Calculated properties

- α-quartz SiO2(0001) at a coverage of 9.7 F nm⁻², etch step (*O)2SiF2 + COF2(g) → (*O)SiF3 + *OCOF (COF2 breaking the Si-O back bond), in-plane cell area of 1.44 nm²: HSE06-D3(BJ)//r²SCAN+rVV10 with a CCSD(T) cluster correction (remark: not checked against measurements) adsorption energy before reaction (negative if bound) -0.22 eV, reaction energy (from the separated reactants to the product) 0.64 eV
- low-density amorphous structure of InGaZnO4 at 5.24 grams per cubic centimetre, In atom (bonded to 5 O; 3.68 Å from the defect) at an O vacancy (charge +2; the missing O was bonded to 1 Ga and 3 Zn; nearest metals Zn at 1.8 Å, Ga at 2.0 Å, Zn at 2.8 Å, Zn at 2.8 Å and In at 3.5 Å): LAK on r²SCAN geometries (remark: such values missed their lab check, which had only other elements; a learned potential made the glass; includes a lasting rearrangement of the glass; the sign means little, as η is near 1) quadrupole coupling C_Q of ¹¹⁵In -130 MHz